DFT results

- an O vacancy with added NH near the interface of amorphous SiO2 on amorphous InGaZnO4 (model 2), 1.3 Å into the amorphous InGaZnO4 from interface 2: HSE06 hybrid DFT (remark: one site in one model; includes a wider rearrangement of the stack; its depth differs with its charge; this method missed its lab check) +2/0 CTL referenced to the VBM of amorphous InGaZnO$_4$ 1.49 eV